DFT results

crystal, symmetry, case, method, off-center displacement of C [Å]
α-Ga2O3, R-3c, "carbon on the oxygen site, q = -1, 1 unpaired spin", DFT (r2SCAN), 0.02